Computed values

Calculations on Mg8LaZn4 (space group I4/mmm) with vdW-DF2 (remark: doubtful) yield a density of states within about 0.4 eV of the Fermi level of 0.382 states/eV per atom.

With LDA, we obtain for substitutional silver on the palladium site in PPdSc (space group P31m, no. 157) (1 out of 9) (remark: doubtful: the average over energy may be far from the value at the Fermi level itself, and can even change the other way) a density of states within about 0.4 eV of the Fermi level of 0.239 states/eV per atom.

Calculations on neutral lead on the zirconium site (5-fold site) in Pb3Zr5 (space group P6_3/mcm, no. 193) (32-atom host supercell) with HSE06 yield a density of states within about 0.4 eV of the Fermi level of 0.513 states/eV per atom.

Calculations on neutral zirconium on the aluminum site in AlGaZr4 (space group P4/mcc, no. 124) (24-atom host supercell) with r²SCAN yield a density of states within about 0.4 eV of the Fermi level of 0.905 states/eV per atom.